Calculated properties

Calculations on MgZn₂S₃ [Cmc2₁] with GW (G0W0 from r2SCAN) yield a theoretical smallest direct band-gap energy E_g,dir of 4.33 eV, a QP weight at the VBM of 0.78, a Z_CBM of 0.82, a theoretical E_g (with SOC) of 4.32 eV and a theoretical minimum direct band gap with spin-orbit coupling of 4.32 eV.